Simulation summary

In-Ga-Zn oxide (amorphous, 1:3:6 metal atomic ratio), Zn atom (bonded to 4 O; 3.10 Å from the defect) at interstitial H (charge -1; as H on metal; nearest metals Zn at 1.6 Å, Zn at 1.7 Å, Zn at 2.9 Å, Zn at 3.1 Å and Zn at 3.2 Å) by LAK on r2SCAN geometries (remark: such values missed their lab check; a learned potential made the glass; usually not the lowest form at this charge; includes a lasting rearrangement of the glass) -> quadrupole coupling C_Q of ⁶⁷Zn 15.8 MHz
perovskite superlattice with BaTiO$_{3}$ and BaSnO$_{3}$ layered parallel to the (111) plane, 1 and 1 cation planes in turn, stress-free, space group Fm-3m by r2SCAN+rVV10 (remark: not checked against measurements) -> largest displacement of O from its ideal site 0.05 Å
monoclinic β-Ga$_{2}$O$_{3}$ (C2/m) with 5.56% of the O atoms replaced by I (3.2×10²¹ cm⁻³), periodic charge-neutral dopants, site bordering 3 Ga (1 fourfold-coordinated), lattice of the undoped crystal from r2SCAN, no spin-orbit coupling by LAK on r2SCAN geometries (remark: not checked against measurements; the valence band edge is ill-defined) -> calculated mean energy of the I p level in the gap (above the valence band edge) 0.64 eV, calculated bottom of the I p level in the gap (above the valence band edge) -0.13 eV, calculated top of the I p level in the gap (above the valence band edge) 1.12 eV, filling of the I p level in the gap 100 %, share on I of the I p level in the gap 39 %
amorphous indium-gallium oxide (2:1 In:Ga), In atom (bonded to 5 O and 1 H; to 5 O without the defect; 1.98 Å from the defect) at interstitial H (charge -1; as H on metal; nearest metals In at 1.8 Å, In at 2.0 Å, Ga at 2.7 Å, In at 3.5 Å and In at 3.6 Å) by HSE06 on r2SCAN geometries (remark: such values missed their lab check, which had only other elements; a learned potential made the glass; usually not the lowest form at this charge; includes a lasting rearrangement of the glass) -> quadrupole coupling C_Q of ¹¹⁵In -232 MHz
NbAl3 (I4/mmm), dissolved Hf, rich limits set by the pure elements or spontaneous vacancies, ignoring other compounds by optB86b-vdW on r2SCAN geometries (remark: the same calculation in r2SCAN missed its lab check; this route is in doubt) -> equilibrium activation energy of diffusion by Al vacancies, from its most stable site (Nb-rich) 2.64 eV, equilibrium activation energy of diffusion by Al vacancies, from its most stable site (Al-rich) 5.44 eV
w-aluminium nitride, Mg$_{\mathrm{Al}}$-Ca$_{\mathrm{Al}}$ pair, charge +1, spin 3/2, about Cs symmetry, nucleus: Al with 4 N at 1.86 to 1.90 Å, 5.24 Å from the atom with the most spin, mean of 2 alike by hybrid DFT (HSE06) (remark: a state with opposed spins is lower; the ground state is unsure) -> quadrupole coupling eQVzz/h of ²⁷Al 6.31 MHz, field-gradient asymmetry η 0.66, net spin on the atom (in its Voronoi cell) -0.004 electrons, net s spin on the atom (in its PAW sphere) -0.003 electrons, net p spin on the atom (in its PAW sphere) -0.006 electrons, net d spin on the atom (in its PAW sphere) 0.004 electrons
Mo(CH$_{2}$CHCH$_{2}$)$_{4}$ adsorbed on Mo(110) already carrying 2.9 CH$_{2}$CHCH$_{2}$ adsorbates per square nanometre, supercell area of 1.75 nm² by optB88-vdW//rev-vdW-DF2 (remark: the same calculation in rev-vdW-DF2 missed its lab check on clean surfaces; the layer rearranges into a higher form than its reference, and a lower one may exist; the search may have missed a lower arrangement of the layer; it binds differently on the clean surface) -> change in adsorption energy from the clean surface (positive if weaker) 1.03 eV
Ru2Al3 (I4/mmm), Ar migration by the interstitial mechanism, in the slowest direction, along [001] by r2SCAN + harmonic transition-state theory (remark: not checked against measurements; the small cell strains the interstitial, raising its energy; the small cell strains the saddle, raising its energy; a lower path may have been missed; most of the impurity would be trapped at vacancies, so a measured diffusivity would be lower) -> log10 of the diffusivity in m²/s (100 °C) -32.3, log10 of the diffusivity in m²/s (400 °C) -20.5, log10 of the diffusivity in m²/s (800 °C) -15.1, activation energy of diffusion (Arrhenius slope at 400 °C) 1.94 eV, log10 of the diffusion prefactor D0 in m²/s (400 °C) -6.0
Ir(001) top electrode / P4mm BaTiO$_{3}$(001) / SrO-terminated SrRuO$_{3}$(001) bottom electrode stack under short-circuit conditions, 17 cation planes, TiO$_{2}$-terminated, cubic perovskite SrRuO$_{3}$ and fcc Ir electrodes strained to the film, abrupt single-domain model, P down after spontaneous switching from P up by RPBE on r2SCAN+rVV10 geometries (remark: not checked against measurements; sensitive to spin; a band edge is near the Fermi level in r2SCAN+rVV10, so carriers may spill into the film) -> out-of-plane electric field in the film (negative if it opposes the polarization) -0.9 MV/cm
ferroelectric orthorhombic hafnium(IV) oxide, Si$_{\mathrm{Hf}}$-Si$_{\mathrm{Hf}}$ pair, q = -1, S = 1/2, approximately C1 symmetry by DD-PBE0 on HSE06 geometries (remark: this charge is never the stable one; the electron may be partly the host's own) -> net spin on all the Hf atoms 0.03 electrons, net spin on all the O atoms 0.35 electrons, net spin on all the Si atoms 0.62 electrons
α-cristobalite SiO2(101) with 4.9 single silanols per nm², band of the C-H stretch of CH2 bonded to C and N (the lower in wavenumber of 2 such; 3 modes per cell) at the reacting site after the step O-H* + Hf(NEt2)4 → O-Hf(NEt2)3* + HNEt2, 1.6 nm² cell by DFT-PBEsol (remark: such values missed their lab check in r2SCAN+rVV10; the product may have lower forms) -> harmonic wavenumber (intensity-weighted mean) 2857 cm-1
amorphous In-Zn oxide (In:Zn = 5:1), In atom (with a share of the trapped electrons; neighbours O at 2.14, 2.25, 2.26 and 2.27 Å; nearest metal In at 3.03 Å; 3.35 Å from the defect) at interstitial H (charge -1; as a hydroxyl; nearest metals Zn at 2.5 Å, In at 2.6 Å, In at 2.6 Å, In at 2.7 Å and In at 3.1 Å) by DFT (r2SCAN) (remark: not checked against measurements; a learned potential made the glass; it may ionize in a larger cell; metals trap two of the electrons, and in HSE06 such forms are almost never as stable as charge +1; includes a lasting rearrangement of the glass; without the cell's charged background, about 0.2 eV higher per unit of positive charge; with the core hole its sign may differ) -> initial-state In 1s binding-energy shift (relative to its element's mean in the defect-free film) 0.47 eV, initial-state In 1s binding-energy shift (relative to the same atom without the defect) 0.38 eV
one Re atom on free-standing monolayer 1H-MoSe2 with one Se vacancy in the upper face by RPBE on r2SCAN+rVV10 geometries (remark: not checked against measurements; the top is a crossing of two electronic states; from below, a trap on the path costs more to leave; assumes that the spin changes freely) -> barrier to pass through the sheet from where it lands (from above) 3.32 eV
Ta (elemental tantalum) (Im-3m), substitutional Ti (Ta site) at the mixed-character 1/2⟨111⟩ dislocation with 71° between line and Burgers vector, b = 1/2⟨111⟩, line direction ⟨111⟩, slip plane (110), defect spacing of 8.5 Å along the line by r2SCAN on PBEsol geometries (remark: this method missed its lab check) -> binding energy to the dislocation (positive if they attract) 0.36 eV
the gas-phase oxidative addition Pt(CH3)2(CO)2 + CH3OH → PtH(CH3O)(CH3)2(CO)2 by transition-state theory with Eckart tunneling on ωB97M-V//ωB97X-D3(BJ) (remark: this method missed its lab check on rates; may be far slower at low pressure) -> log10 of the rate constant in cm³ molecule⁻¹ s⁻¹ (100 °C, high-pressure limit) -54.3, log10 of the rate constant in cm³ molecule⁻¹ s⁻¹ (200 °C, high-pressure limit) -46.0, log10 of the rate constant in cm³ molecule⁻¹ s⁻¹ (300 °C, high-pressure limit) -40.5, log10 of the rate constant in cm³ molecule⁻¹ s⁻¹ (400 °C, high-pressure limit) -36.7
NiAl (nickel monoaluminide) (Pm-3m), Cl on one Ni site paired with O displaced from the center of a second, vacant Ni site, CsCl structure, 108-atom host supercell by RPBE on rescaled r2SCAN geometries (remark: not checked against measurements; may include binding to the vacancy beside O; the two sharing one site, which wasn't tried, may be lower; the interaction reaches far, so further shells and periodic images may matter) -> binding energy (of the most stable configuration found, positive if they attract) 0.571 eV